When Be2F3I (Cm) (+0.5% strain applied along the [010] axis) is calculated with PET-OMAD-S+D3(BJ) (machine-learned potential), the strain energy per atom is 0.138 meV/atom and the uniaxial stress σ (positive in tension) is 0.495 GPa.
We ran SevenNet-0 (machine-learned potential) on CaZn7O12 (Im-3) (+3% isotropic strain within the (001) plane) and found that its strain energy per atom is 4.529 meV/atom and its mean biaxial stress (tension positive) is 2.292 GPa.
We ran SevenNet-0 (machine-learned potential) on Gd2AgZn (P4/mmm) ((001) plane strained biaxially by +2%, remaining dimensions unchanged) and found that its strain energy per atom is 6.743 meV/atom and its mean biaxial stress (tension positive) is 2.147 GPa.
When Zr4Fe7Ge6 (Im-3m) (+3% isotropic strain within the (001) plane) is calculated with PET-OMat-S (machine-learned potential), the strain energy per atom is 18.27 meV/atom and the mean biaxial stress (tension positive) is 6.295 GPa.
When WCo4NiSi9 (R3m) (-1.2% uniaxial strain along [1-100]) is calculated with MACE-MPA-0 (machine-learned potential), the strain energy per atom is 1.094 meV/atom and the uniaxial stress σ (positive in tension) is -2.199 GPa.
When ordered GeTe0.5S1.5 (C2) (+1% strain applied along the [010] axis) is calculated with PET-OMat-S+D3(BJ) (machine-learned potential), the strain energy per atom is 0.190 meV/atom and the uniaxial stress σ (positive in tension) is 0.235 GPa.
We ran GFN1-xTB (tight binding) on SiSn (P3m1) (-1.5% biaxial strain in the (0001) plane) and found that its strain energy per atom is 4.103 meV/atom and its mean biaxial stress (tension positive) is -1.620 GPa.
When wurtzstannite copper zinc tin sulfide ((010) plane strained biaxially by +2.4%, remaining dimensions unchanged) is calculated with PBEsol, the strain energy per atom is 11.49 meV/atom and the mean biaxial stress (tension positive) is 3.940 GPa.
When ZrTi2MoN4 (R3m) (-1.5% biaxial strain in the (0001) plane) is calculated with PET-MAD-S 1.6 (machine-learned potential), the strain energy per atom is 4.379 meV/atom and the mean biaxial stress (tension positive) is -4.735 GPa.
We ran PBEsol on Ca2Ga2O5 (Ima2) (-2% isotropic strain within the (001) plane) and found that its strain energy per atom is 9.206 meV/atom and its mean biaxial stress (tension positive) is -5.985 GPa.
We ran PET-MAD-S 1.6 (machine-learned potential) on rutile-type tantalum dioxide (-1.2% isotropic strain within the (110) plane) and found that its strain energy per atom is 6.378 meV/atom and its mean biaxial stress (tension positive) is -7.839 GPa.
When ordered Rb0.5Li1.5S (C2/m) (+0.75% isotropic strain within the (100) plane) is calculated with LDA, the strain energy per atom is 0.441 meV/atom and the mean biaxial stress (tension positive) is 0.404 GPa.
We ran PET-OMat-S (machine-learned potential) on Zr3Ni4Ge4 (Immm) (+3% shear strain between [100] and [010]) and found that its strain energy per atom is 4.227 meV/atom and its shear stress is 2.959 GPa.
When hcp nickel (uniaxial ε_[0001] = +3%, ε⊥ = 0) is calculated with MEAM (force field), the strain energy per atom is 10.48 meV/atom and the uniaxial stress σ (positive in tension) is 9.861 GPa.
We ran EAM (force field) on iron (Fe) (Fm-3m) (+1.5% strain applied along the [111] axis) and found that its strain energy per atom is 0.172 meV/atom and its uniaxial stress σ (positive in tension) is 0.282 GPa.
We ran rigid-ion Morse (force field) on Ba6SnO8 (Fm-3m) (-1.5% isotropic strain within the (001) plane) and found that its strain energy per atom is 4.111 meV/atom and its mean biaxial stress (tension positive) is -2.181 GPa.
When ordered Sr0.75Ca0.25Se (Pm-3m) (+3.38% shear deformation between [110] and [001]) is calculated with PBEsol, the strain energy per atom is 2.282 meV/atom and the shear stress is 0.754 GPa.
We ran PBEsol on MgScAlTe4 (I-4) (uniaxial ε_[110] = +1%, ε⊥ = 0) and found that its strain energy per atom is 0.430 meV/atom and its uniaxial stress σ (positive in tension) is 0.437 GPa.
When NbCr3Al2C2 (P3m1) (-2% biaxial strain in the (0001) plane) is calculated with HISS, the strain energy per atom is 13.57 meV/atom and the mean biaxial stress (tension positive) is -9.385 GPa.
When BaRu2Ga5 (Immm) (-0.5% isotropic strain within the (001) plane) is calculated with MACE-MPA-0 (machine-learned potential), the strain energy per atom is 0.344 meV/atom and the mean biaxial stress (tension positive) is -0.535 GPa.
We ran PBEsol on Ni5CuGa4 (P4/mmm) (-1.6% isotropic strain within the (001) plane) (remark: doubtful) and found that its strain energy per atom is 1.073 meV/atom.
When Sn5S2SeTe2 (R-3m) (+0.8% biaxial strain in the (0001) plane) is calculated with PBEsol, the strain energy per atom is 0.801 meV/atom and the mean biaxial stress (tension positive) is 0.611 GPa.
We ran MACE-MPA-0 (machine-learned potential) on SrPbMo2O8 (I-4) (+1.6% uniaxial strain along [001], other dimensions held) and found that its strain energy per atom is 1.150 meV/atom and its uniaxial stress σ (positive in tension) is 1.484 GPa.
We ran PET-MAD-S 1.6+D3(BJ) (machine-learned potential) on SnGeS2Se2 (Cm) ((100) plane strained biaxially by +2%, remaining dimensions unchanged) and found that its strain energy per atom is 9.419 meV/atom and its mean biaxial stress (tension positive) is 3.139 GPa.
When 4H-zinc sulphide (P63mc) (+1% strain applied along the [0001] axis) is calculated with SevenNet-l3i5 (machine-learned potential), the strain energy per atom is 0.661 meV/atom and the uniaxial stress σ (positive in tension) is 1.047 GPa.
We ran CHGNet 0.3.0 (machine-learned potential) on Co6AlGa (P4/mmm) (+1.5% biaxial strain in the (110) plane, other dimensions held) (remark: doubtful: it relaxed to a cell whose proportions differ from the given one's by over 8%) and found that its strain energy per atom is 5.500 meV/atom and its mean biaxial stress (tension positive) is 5.135 GPa.
We ran PBEsol on PtZr3S6Se2 (R-3m) (+0.8% strain applied along the [0001] axis) and found that its strain energy per atom is 0.267 meV/atom and its uniaxial stress σ (positive in tension) is 0.538 GPa.
We ran PBEsol on CsUO3Br (P21/m) (+2% strain applied along the [010] axis) and found that its strain energy per atom is 2.320 meV/atom and its uniaxial stress σ (positive in tension) is 1.561 GPa.
When Fe5PtPdNi (Amm2) ((001) plane strained biaxially by +1%, remaining dimensions unchanged) is calculated with MACE-MPA-0 (machine-learned potential), the strain energy per atom is 2.711 meV/atom and the mean biaxial stress (tension positive) is 3.292 GPa.
We ran MACE-MPA-0 (machine-learned potential) on GaAl5As4Sb2 (P3m1) (+5.4% shear deformation between [0001] and [1-100]) and found that its strain energy per atom is 5.870 meV/atom and its shear stress is 1.367 GPa.
We ran PET-OMAD-S (machine-learned potential) on Ru2As3P (Pm) (-2.4% biaxial strain in the (001) plane) and found that its strain energy per atom is 19.58 meV/atom and its mean biaxial stress (tension positive) is -8.489 GPa.
When V5Si (Cmmm) (+2% biaxial strain in the (001) plane, other dimensions held) is calculated with PET-MAD-S 1.6 (machine-learned potential), the strain energy per atom is 14.00 meV/atom and the mean biaxial stress (tension positive) is 8.271 GPa.